Simulation summary

1. SiF2CH3 adspecies on the Si termination of tetragonal WSi2(112): r²SCAN+rVV10//rev-vdW-DF2 (remark: the same calculation in rev-vdW-DF2 missed its lab check) formation energy referenced to gas-phase CH4, SiH4, HF and H2 -3.45 eV